Calculated properties

Formula  Symmetry  System  Theory  Electron work function [eV]
(310) Fe9Ga surface  P4/m, #83  -  r2SCAN  4.83
(0001) Pt3Ag2Au4 surface  P-3m1, #164  -  r²SCAN+rVV10  5.35
Ta2CCl  R-3m  (0001) surface  r2SCAN  3.64
(110) Cu3Au-type MgPt3 surface  -  -  PBEsol  4.82